Simulation summary

According to PET-OMAD-S (machine-learned potential), MoTiHf2Si4 (Pmmm, orthorhombic) has an average volume per atom of 15.6 Å³ per atom.